compound & space group & functional & result \\
\hline
La2ZnVO6 & P21/c & r²SCAN+U & Bader partial charge averaged over La sites 2.16 e; Bader partial charge averaged over Zn sites 1.37 e; Bader partial charge averaged over V sites 2.19 e; Bader partial charge averaged over O sites -1.31 e \\
K$_{3}$TaBr$_{8}$ & P6$_{3}$mc & r²SCAN+rVV10 & number of electrons in occupied 3p states per K atom 6.0; normalized first moment of the occupied K 3p projected density of states about the VBM -12.76 eV; number of electrons in occupied 5d states per Ta atom 3.4; number of electrons in occupied 4p states per Br atom 5.4; normalized first moment of the occupied Br 4p projected density of states about the VBM -2.18 eV \\
RbFe$_{2}$Te$_{3}$ & Cmcm & r²SCAN+SOC & orbital contribution to the Fe magnetic moment with spins oriented along [1 0.02 0] 0.104 μB; orbital contribution to the Fe magnetic moment with spins oriented along the c axis 0.107 μB \\
delafossite EuCuO$_{2}$ & - & r²SCAN+U & 5d-projected local density of states at the Fermi level per eV per europium atom 0.002; 4f-projected local density of states at the Fermi level per eV per europium atom 0.37; 3d-projected local density of states at the Fermi level per eV per copper atom 0.024; 2p-projected local density of states at the Fermi level per eV per oxygen atom 0.043 \\
Li2RbIBr2 & P2_1/m, #11 & r²SCAN+rVV10 & n-type DOS effective mass 0.37 m₀; effective density of states for electrons at room temperature 5.7e+18 cm⁻³; energy distance from the lowest conduction band to the next 0.63 eV; hole effective mass m$_{h}$* 1.9 m₀; density-of-states mass m$_{d}$* for holes 2.7 m₀; N$_{v}$ at room temperature 1.1e+20 cm⁻³ \\
Ti$_{4}$C$_{2}$AsTe & P$\bar{6}$m2 & r²SCAN & unscreened Drude ħω_p 3.29 eV; lowest principal unscreened plasma frequency 2.41 eV; lowest volume plasmon energy E$_{p}$ 20.12 eV; opaque-surface solar absorptance α$_{sol}$ 48 %; T$_{lum}$ (film thickness 10 nm) 31 %; energy width ΔE of the hyperbolic window 0.00 eV \\
Tl$_{2}$MgCdBr$_{6}$ & R$\bar{3}$ & r²SCAN+rVV10 shifted to the HSE06 gap & optical absorption edge at 1 μm⁻¹ (direct transitions only) 3.66 eV; calculated onset energy in excess of the band gap E$_{g}$ 0.40 eV; optical absorption edge at 10 μm⁻¹ (direct transitions only) 4.79 eV; direct optical absorption coefficient α at λ = 589 nm 0.00 per μm; ideal solar cell efficiency for a 0.5 μm thick absorber with direct absorption only 0.6 % \\
Li2Tl3Br5 & Immm & r²SCAN+rVV10 & E$_{hull}$ 16 meV per atom; crystal binding energy relative to isolated atoms 3.02 eV/atom; ρ 6.13 g/cm³; formation energy with SOC -1.197 eV/atom \\
ErMn$_{12}$ & I$\bar{4}$m2 & r²SCAN & ΔE$_{f}$ -0.03 eV/atom \\
Co3As & Cmcm & r²SCAN & 3d-projected local density of states at the Fermi level per eV per cobalt atom 0.55; 4s-projected local density of states at the Fermi level per eV per arsenic atom 0.026; 4p-projected local density of states at the Fermi level per eV per arsenic atom 0.26 \\
Sr$_{2}$Ga$_{2}$F$_{10}$·H$_{2}$O & Cmce & r²SCAN & number of electrons in occupied 1s states per H atom 0.4; normalized first moment of the occupied H 1s projected density of states about the VBM -5.89 eV; number of electrons in occupied 2p states per F atom 5.7; normalized first moment of the occupied F 2p projected density of states about the VBM -1.57 eV \\
Gd$_{3}$CuSnS$_{7}$ & P6$_{3}$ & r²SCAN & number of electrons in occupied 5d states per Gd atom 1.8; number of electrons in occupied 4f states per Gd atom 7.1; normalized first moment of the occupied Gd 4f projected density of states about the VBM -4.81 eV; number of electrons in occupied 3d states per Cu atom 9.7; normalized first moment of the occupied Cu 3d projected density of states about the VBM -1.71 eV; number of electrons in occupied 5s states per Sn atom 1.2 \\
RbLiNd$_{2}$S$_{4}$ & Cmcm & r²SCAN+rVV10 & Li–S nearest-neighbor distance 2.39 Å; Nd–S nearest-neighbor distance 2.81 Å; Rb–S nearest-neighbor distance 3.31 Å \\
CsNaTlAs & Imm2 & r²SCAN shifted to the HSE06 gap+SOC & refractive index at 589 nm for light polarized along a 3.60; refractive index at 589 nm for light polarized along b 2.61; n (E ∥ c, λ = 589 nm) 2.41 \\
Sc5Zr4Ag & P4/mmm & r²SCAN & 450 nm reflectance 52 %; 550 nm reflectance 53 %; 633 nm reflectance 56 %; 650 nm reflectance 56 % \\
K2Tl2CdF6 & C2/m & r²SCAN & Bader partial charge averaged over K sites 0.88 e; Bader partial charge averaged over Tl sites 0.84 e; Bader partial charge averaged over Cd sites 1.46 e; Bader partial charge averaged over F sites -0.82 e \\